We ran r2SCAN+rVV10 on isolated Hf atom on free-standing monolayer 1H-MoS2 containing a tilt grain boundary of misorientation angle 21.8° made of 5- and 7-membered rings with Mo-Mo homoelemental bonds (at the transition state for passing through) and found that its structural deformation energy of the sheet is 4.19 eV. We ran r2SCAN+rVV10 on Pd (single atom) / free-standing pristine 1L 1T-SnS2 (at the transition state for passing through) and found that its structural deformation energy of the sheet is 2.47 eV. When Li adatom on freestanding h-BN monolayer with a one-ring, six-atom pore, 6 rim atoms each bonded to one H (at the transition state for passing through) is calculated with r2SCAN+rVV10, the structural deformation energy of the sheet is 0.87 eV. When single zinc adatom on suspended monolayer TaS2 (1H polytype) without defects (at the transition state for passing through) is calculated with rev-vdW-DF2, the structural deformation energy of the sheet is 4.51 eV. We ran rev-vdW-DF2 on one Cs atom on a free-standing trigonal-prismatic (1H) TaS2 monolayer lacking one S atom in the upper face and the S atom directly beneath it (at the transition state for passing through) and found that its structural deformation energy of the sheet is 3.18 eV. We ran r2SCAN+rVV10 on one Ta atom on suspended single-layer 1H-MoS2 with two adjacent S2 double vacancies, each an empty column (at the transition state for passing through) and found that its structural deformation energy of the sheet is 3.45 eV. When one Cr atom on suspended single-layer 1H-MoS2 with two adjacent S2 double vacancies, each an empty column (at the transition state for passing through) is calculated with r2SCAN+rVV10, the structural deformation energy of the sheet is 2.63 eV. We ran r2SCAN+rVV10 on a single Cu atom on unsupported pristine trigonal-prismatic (1H) monolayer MoS2 at 6% equibiaxial tensile strain (at the transition state for passing through) and found that its structural deformation energy of the sheet is 2.57 eV. We ran r2SCAN+rVV10 on one Au atom on suspended single-layer 1H-MoTe2 with one O substituting for Te on the upper side (at the transition state for passing through) and found that its structural deformation energy of the sheet is 3.42 eV. We ran r2SCAN+rVV10 on a single Co atom on unsupported pristine trigonal-prismatic (1H) monolayer WSe2 at 4% equibiaxial tensile strain (at the transition state for passing through) and found that its structural deformation energy of the sheet is 2.27 eV. When one Ir atom on free-standing pristine monolayer GaS (at the transition state for passing through) is calculated with r2SCAN+rVV10, the structural deformation energy of the sheet is 2.88 eV. When one Pd atom on free-standing monolayer 1H-MoS2 with one S vacancy in the upper face, at 2% biaxial tension (at the transition state for passing through) is calculated with r2SCAN+rVV10, the structural deformation energy of the sheet is 5.28 eV.